DFT results

| compound | symmetry | method | calculated smallest direct gap [eV] |
|---|---|---|---|
| ordered Ge0.25Si0.75 | P3m1 | DFT (PBEsol) | 0.667 |